First-principles data

a-InGaZnO4 at a low density of 4.75 g/cm³, O atom (bonded to 1 In and 2 Ga; 2.83 Å from the defect) at an O vacancy holding one H (charge +1; as H on metal; the missing O was bonded to 2 In, 1 Ga and 1 Zn; nearest metals Zn at 2.1 Å, Ga at 2.2 Å, In at 2.6 Å, In at 2.7 Å and Ga at 3.3 Å)
functional: HSE06 on r2SCAN geometries
remark: such values missed their lab check; a learned potential made the glass
¹⁷O QCC (C_Q): 3.62 MHz

oxygen vacancy after H addition in the near-interface region of Al2O3 (amorphous) on In2O3(001) (bixbyite), located in bixbyite-type In2O3 at a distance of 7.3 Å from interface 1
functional: TASK
remark: one site in one model; one charge is only metastable; the passivant doesn't stay bonded at the defect; its depth differs with its charge; the same calculation in HSE06 missed its lab check
ε(+3/+2) above E_V of bixbyite In2O3: 2.72 eV

cyclo[CH2CH2CH2CH2CHCH] adsorbed on Si/Ti-terminated C54-TiSi2(131) (axes a < b < c)
functional: optB88-vdW//rev-vdW-DF2
remark: the same calculation in rev-vdW-DF2 missed its lab check
adsorption energy E_ads (negative = bound): -1.18 eV
formation energy referenced to gas-phase CH4 and H2: 4.03 eV

gas-phase dissociative electron attachment e⁻ + Si(vinyl)Cl2 → SiCl2⁻ + C2H3
functional: B2GP-PLYP-D3(BJ)//ωB97X-D3(BJ)
remark: not checked against measurements
thermodynamic threshold (T = 0 K): 1.26 eV